loss of one O atom from adsorbed CH3C(O)CC(CH3)O to the surface, forming CH3CCC(CH3)O* and O*, on Al-terminated RuAl(100); harmonic transition-state theory on RPBE//rev-vdW-DF2; log₁₀ of the forward rate constant kf (s⁻¹) at 200 °C: -2.0; log₁₀ of the forward rate constant kf (s⁻¹) at 300 °C: 0.5; log₁₀ of the forward rate constant kf (s⁻¹) at 400 °C: 2.3; log10 of the site-normalized backward rate constant in s⁻¹ at unit coverages, 300 °C: 3.5
MoF6 on the bare TiN(100) surface, coverage 0.86 per nm², intact; vdW-DF2 (remark: the same calculation in r2SCAN+rVV10 missed its lab check); binding energy to the surface (negative if bound): -4.23 eV
gaseous C2F3, name: trifluorovinyl radical; B2GP-PLYP-D3(BJ)//ωB97X-D3(BJ) (remark: not checked against measurements); vertical ionization energy: 10.49 eV; vertical electron affinity (VEA): 1.55 eV; VDE (anion): 3.05 eV
2H-WS2 (P63/mmc) substitutionally doped with arsenic to 5.7×10²⁰ cm⁻³ (1.56% of the sulfur sites), bulk layered crystal, periodic array of neutral dopants, at the undoped r2SCAN+rVV10 lattice, no spin-orbit coupling; r²SCAN on r²SCAN+rVV10 geometries (remark: the same calculation in HSE06 missed its lab check); calculated change in Eg with doping (host-like valence edge to host-like conduction edge): -0.042 eV
isolated system of one neutral hydrogen atom and one neutral silver atom, lowest electronic state found, classical scattering by the repulsive part of the potential, by centre-of-mass energy; scalar-relativistic ωB97M-V (remark: not checked against measurements); MTCS at 100 eV: 1.02 Å²; MTCS at 300 eV: 0.512 Å²; MTCS at 1000 eV: 0.188 Å²; MTCS at 3000 eV: 0.0600 Å²
amorphous InGaZnO4 with a low mass density of 5.24 g cm⁻³, In atom (neighbours O at 2.14, 2.15, 2.18, 2.33 and 2.54 Å; nearest metal Zn at 2.99 Å; 2.01 Å from the defect) with the most spin in its sphere at an O vacancy (charge +1; the missing O was bonded to 2 In and 1 Zn; nearest metals In at 2.0 Å, In at 2.0 Å, Zn at 2.2 Å, Zn at 3.1 Å and Ga at 3.1 Å); r²SCAN (remark: a learned potential made the glass; this form is never the stable one in HSE06); s-projected atomic spin population (PAW sphere): 0.103 electrons; p-electron spin moment of the atom within its PAW sphere: 0.057 electrons; d-orbital spin population in the atom's PAW sphere: 0.007 electrons
cubic aluminum arsenide, As-site O (O_As), in its lowest form at each charge; HSE (remark: not checked against measurements); ΔV_rel (q = -1, EF = EV): -25.5 Å3; V_rel (q = -1, EF = CBM): -22.2 Å3; lower bound over defect orientations of the formation energy change per unit tensile biaxial strain in the (001) plane, charge -1, Fermi level at VBM: 71 meV/%; max. slope of formation energy vs. (001) biaxial tensile strain across orientational variants of the defect, q = -1, EF = VBM: 237 meV/%; dE_f/dε for uniaxial stress ∥ [110] (ε > 0 in tension, q = -1, EF = E_VBM, min. over orientations): -15 meV/%; strain coefficient of the formation energy (tension positive) for uniaxial loading along [110] with free lateral relaxation, most positive over orientations, charge -1, Fermi level at EV: 121 meV/%
gas-phase dissociation WCp(CO)2⁺ → W(CO)2 + Cp⁺; ωB97M-V//ωB97X-D3(BJ) (remark: not checked against measurements; a ground state's spin is unsure); ΔE_diss(0 K): 6.56 eV
Ba-doped polar orthorhombic HfO2 (Pca2₁) with Ba on 3.12% of cation sites and charge-compensating vacancies on 1.56% of O sites, clamped to the polar phase's (111) plane at 0% biaxial strain, in its own lowest orientation, one quasi-random Hf31BaO63 cell; GGA-PBEsol (remark: not checked against measurements); relative energy with respect to the ferroelectric Pca2_1 film: 0.0 meV per formula unit
aqueous [Ga(OH)(H2O)5]²⁺, octahedral, singlet; ωB97M-V/SMD//B3LYP-D4 with 12 explicit outer waters (remark: a structure keeps a stray imaginary mode); average combined charge of the outer solvating waters in the intrinsic atomic orbital scheme: 0.63 e
diamond cubic Si (Fd-3m), Fe on Si's site, charge +1, spin 3/2, about Cs symmetry, nucleus: Si with 4 Si at 2.35 to 2.38 Å, 3.92 Å from the atom with the most spin; PBEsol on HSE06 geometries (remark: not fully relaxed; another electronic state than HSE06's; may be spin-contaminated; not a gapped ground state in this method; sensitive to the k-mesh; the isotropic part lacks core polarization); isotropic hyperfine constant a(²⁹Si): -5.24 MHz; anisotropic part b of the silicon-29 hyperfine interaction (where A∥ = a + 2b): -1.22 MHz
Os_Mo in free-standing monolayer 2H-MoS2; HSE (remark: such values missed their lab check); ε(-/0) − Ev: 2.27 eV; Ec − ε(-/0): -0.05 eV; vacuum-aligned ε(0/-1): -4.11 eV
HNEt2 adsorbed on amorphous SiO2 with 4.1 OH per nm², coverage 0.69 per nm², intact; ωB97M-V//r²SCAN+rVV10 (remark: the same calculation in r2SCAN+rVV10 missed its lab check; one small patch, and a learned potential made the glass; the surface is metastable, as it has a lower form; at best metastable, as a reacted form is lower in r2SCAN+rVV10); binding energy to the surface (negative if bound): -1.03 eV
indium gallium oxide (amorphous, 1 In per 5 Ga), In atom (neighbours O at 2.00, 2.02, 2.13, 2.22, 2.55 and 2.57 Å; nearest metal Ga at 3.17 Å), defect-free, quenched sample 2; HSE06 ΔSCF on r²SCAN geometries (remark: not checked against measurements; a learned potential made the glass); In 3d binding energy relative to the average for indium in the defect-free film: 0.07 eV
w-AlN:Sc with Sc at 41.7% of cation sites, located in every other (0001) cation plane, stress-free, Al28Sc20N48 cell; r²SCAN+rVV10; effective coordination number (ECN) of Sc: 3.9; average bond length of Sc: 2.045 Å; effective coordination number (ECN) of Al: 3.9; average bond length of Al: 1.930 Å; effective coordination number (ECN) of N: 3.8; average bond length of N: 1.968 Å
zincblende gallium arsenide (No. 216), C in an interstitial position (C_i), charge 0, spin 1, about Cs symmetry, nucleus: C with 1 As at 1.84 Å and 2 Ga at 1.97 Å, part of the defect and with the most spin; DD-PBE0 on HSE06 geometries; ¹³C isotropic hyperfine parameter a_iso: 34.4 MHz; axial component b of the carbon-13 hyperfine tensor (A∥ = a + 2b): 27.3 MHz; N↑ − N↓ in the atom's Voronoi cell: 0.743 electrons